DFT results

Crystal, Space group, Case, Theory, Remark, Result
NiAl3 (nickel trialuminide), Pmmm, "biaxial ε_∥ = -0.8%, (001) plane", GGA-PBEsol, without LO-TO splitting, ω_max(Γ) 371 1/cm
Hf2Se3, R-3, -, r2SCAN meta-GGA, -, average DOS within approximately ±0.2 eV of the Fermi level 0.358 states/eV per atom
MnRb3Cl5, I4/mcm, cell parameters taken from Cs3MnCl5, HISS, -, largest single-site spin moment (m_max) 4.521 μB
ScYCs2O4, P-3m1, -, SevenNet-l3i5 (machine-learned potential), -, elastic stiffness constant C44 24.25 GPa; ν_H 0.290; longitudinal sound velocity v_l (polycrystalline) 5.062 km s⁻¹; S-wave velocity of the polycrystalline material 2.753 km s⁻¹; Debye temperature from elastic wave velocities 350.9 K
SiClF3 (chlorotrifluorosilane), Cmc2_1, at 3 gigapascals, r²SCAN+D3(BJ), doubtful, hole conductivity effective mass (directional harmonic mean) 2.962 m₀
CuPt-ordered copper gallium sulfide, -, -, GGA-PBEsol, -, average DOS within approximately ±0.4 eV of the Fermi level 0.148 states/eV per atom; energy relative to the P-4m2 ordering 74.09 meV per atom
ErRbS2, R-3m, at 6 gigapascals, WC, -, magnetic moment per atom 0.75 μ_B/atom
beta-quartz germanium dioxide, P6_222, -, GGA-PBEsol, doubtful, hole conductivity effective mass (directional harmonic mean) 3.478 m₀
SrGa2P2, P63/mmc, -, evGW0@r²SCAN, -, theoretical bandgap energy 0.82 eV
ordered Zn0.5Cd0.5Te, P-4m2, uniaxially strained by -3% along [110], r2SCAN meta-GGA, -, hole conductivity effective mass (directional harmonic mean) 0.223 m₀; strain energy 3.001 meV per atom; longitudinal stress in uniaxial tension (+) or compression (−) -0.928 GPa
CrNbN2, Cm, -, r2SCAN meta-GGA, -, magnetic moment per atom 0.00 μ_B/atom
ordered In0.75Al0.25P, R-3m, uniaxially strained by +3% along [0001], r2SCAN meta-GGA, -, volume per atom 19.8 A^3/atom
Ti2TaS2Se4, Cm, -, r²SCAN+D3(BJ), -, average DOS within approximately ±0.2 eV of the Fermi level 0.424 states/eV per atom
K6H2ClF3, Cm, -, r²SCAN+D3(BJ), doubtful, hole conductivity effective mass (directional harmonic mean) 6.816 m₀
Ge3SeTe2, I4/mmm, -, HSEsol, -, theoretical bandgap energy 0.36 eV
K2SI3Br3, Fmm2, "biaxial ε_∥ = +0.8%, (001) plane", HSE06 hybrid DFT, doubtful, hole conductivity effective mass (directional harmonic mean) 0.843 m₀
PdSrF6, R-3m, -, GGA-PBEsol, doubtful, conduction-band effective mass 1.33 m₀
AgCdPS4, I-4, -, WC, -, hole conductivity effective mass (directional harmonic mean) 0.748 m₀
SnAu4GeSb2, Imma, "Imma ordered phase, 62% dissimilar pairs", GGA-PBEsol, -, average DOS within approximately ±0.4 eV of the Fermi level 0.422 states/eV per atom; maximum zone-centre vibrational frequency of the computational cell 148.0 1/cm
Au2Mg2Ba, I4/mmm, uniaxially strained by -0.75% along [001], GGA-PBEsol, -, average DOS within approximately ±0.2 eV of the Fermi level 0.488 states/eV per atom; strain energy 0.213 meV per atom; longitudinal stress in uniaxial tension (+) or compression (−) -0.332 GPa
NiScO3, Pnma, antiferromagnetic order between adjacent (001) planes, GGA-PBEsol, -, average DOS within approximately ±0.4 eV of the Fermi level 0.409 states/eV per atom; largest single-site spin moment (m_max) 0.252 μB; energy with respect to the ferromagnetically initialized state 24.95 meV per Ni atom
Lu2PN2, I4/mmm, -, GGA-PBEsol, doubtful: the cell is unstable against strain in DFT, elastic stiffness constant C11 159.8 GPa; elastic stiffness constant C12 55.74 GPa; elastic stiffness constant C13 36.07 GPa; elastic stiffness constant C33 187.2 GPa; elastic stiffness constant C44 35.50 GPa
Zr3N4 (zirconium(IV) nitride), R-3m, -, r2SCAN meta-GGA, -, energy relative to the I-43d phase -8.54 meV per atom
Al5Ni4Co, P3m1, "biaxial ε_∥ = -2.4%, (0001) plane", GGA-PBEsol, -, theoretical bandgap energy 0.00 eV